{"compound": "amorphous InGaZnO4 of low density (5.24 g/cm³)", "system": "Ga atom (bonded to 4 O; 2.87 Å from the defect) at interstitial H (charge -1; as a hydroxyl; nearest metals Ga at 2.5 Å, In at 2.6 Å, In at 2.9 Å, Ga at 2.9 Å and In at 3.0 Å)", "method": "r2SCAN", "remark": "not checked against measurements; a learned potential made the glass; metals trap two of the electrons, and in HSE06 such forms are almost never as stable as charge +1; includes a lasting rearrangement of the glass; without the cell's charged background, about 0.2 eV higher per unit of positive charge; with the core hole its sign may differ", "Ga 1s BE shift (initial state only) vs. mean Ga BE of the defect-free film [eV]": 0.01, "defect-induced initial-state shift in the Ga 1s binding energy of the same atom [eV]": 0.20}